Computed values

La1 O3 Y1 (P$\bar{3}$m1), -0.8% biaxial strain in the (0001) plane / LDA / cell parameter a: 3.722 angstrom / lattice parameter c: 11.78 angstrom / mass per unit volume: 6.482 g/cc / average nearest-neighbor distance: 2.307 angstrom / minimum first-shell distance around La: 2.270 angstrom / longest La bond length in the first coordination shell: 2.629 angstrom
Ba1 O6 Sr1 Ti2 (P4/mmm) / GGA-PBE / cell parameter a: 3.983 angstrom / lattice parameter c: 7.963 angstrom / mass per unit volume: 5.476 g/cc / average nearest-neighbor distance: 2.143 angstrom / minimum first-shell distance around Ti: 1.949 angstrom / longest Ti bond length in the first coordination shell: 2.032 angstrom
Li1 O3 Ta1 (C2/c), -3% biaxial strain in the (100) plane / GGA-PBE / cell parameter a: 5.727 angstrom / b: 8.606 angstrom / lattice parameter c: 9.683 angstrom / mass per unit volume: 6.578 g/cc / average nearest-neighbor distance: 1.954 angstrom / minimum first-shell distance around Li: 1.947 angstrom [experimental value: unstrained Li1 O3 Ta1 (trigonal (3m), R3c): density 7.46 g/cm³ (single crystal)]
Ir1 Mn6 Pt1 (P$\bar{6}$m2), +1% biaxial strain in the (0001) plane / GGA-PBE / cell parameter a: 5.250 angstrom / lattice parameter c: 4.017 angstrom / mass per unit volume: 12.41 g/cc / average nearest-neighbor distance: 2.443 angstrom / minimum first-shell distance around Ir: 2.597 angstrom / longest Ir bond length in the first coordination shell: 2.629 angstrom